Computed values

An N atom (in C4H14HfN3; bonded to 2 C and Hf; one of 2 alike) of the adsorbed product of the step O-Hf(C5H5)(NMe2)2* + NH3 → O-Hf(NH2)(NMe2)2* + CpH (earlier: HfCp(NMe2)3 binds at O-H and loses NMe2 as HNMe2) on α-cristobalite SiO2(101) with 4.9 single silanols per nm² (coverage 0.61 per nm²) was studied in PBEsol ΔSCF on r2SCAN+rVV10 geometries (remark: its lab check passed, but had no case like this; the product may have lower forms), where its core-level N 1s binding energy (from the vacuum level of the adsorbate-free surface, calibrated to one measured line) equals 403.21 eV.

Within PBEsol ΔSCF on r2SCAN+rVV10 geometries, a surface N atom (bonded to 2 H and Si, and to Hf of the adsorbate; donating 2 H bonds to N; 0.8 Å below the adsorbate-free surface's top heavy atom) beside intact adsorbed Hf(NMe2)4 on amorphous Si$_3$N$_4$ surface with 4.3 NH$_2$ and 4.3 NH groups per nm² (coverage 0.86 per nm²) (remark: its lab check passed, but had no case like this; one small patch, and a learned potential made the glass; the surface is metastable, as it has a lower form; a bond of the surface opens) is found to have a core-level N 1s binding energy (from the vacuum level of the adsorbate-free surface, calibrated to one measured line) of 402.56 eV and a core-level N 1s binding-energy shift (relative to the substrate's own line) of 1.39 eV.